DFT results

We ran transition-state theory on RPBE with r2SCAN+rVV10's prefactor on Ag/Au(100) (single adatom) (remark: the same calculation in r2SCAN+rVV10 missed its lab check on barriers; the prefactor is assumed, and may be tenfold off) and found that its surface exchange rate per path for the adatom at 25 °C is 1.9e+07 s⁻¹, its surface exchange rate per path for the adatom at 100 °C is 2.1e+08 s⁻¹, its surface exchange rate per path for the adatom at 250 °C is 3.1e+09 s⁻¹ and its surface exchange rate per path for the adatom at 400 °C is 1.4e+10 s⁻¹.